Calculated properties

| formula | system | theory | remark | log₁₀ of the forward reaction rate (s⁻¹) including zero-point energy at 125 °C | log₁₀ of the forward reaction rate (s⁻¹) including zero-point energy at 400 °C | log10(k_rev/s⁻¹) with zero-point energy correction at 125 °C | log10(k_rev/s⁻¹) with zero-point energy correction at 400 °C |
|---|---|---|---|---|---|---|---|
| O vacancy close to the interface between SiO₂ and 4H-SiC(11-20) | 0.0 Å into the amorphous SiO2 from interface 1, total charge +1, reaction: Si-H-Si → Si-Si + H on a nearby anion | HISS + transition-state theory with a kT/h prefactor | one path at one site in one model; not checked against measurements | -11.4 | -1.3 | -10.5 | -0.7 |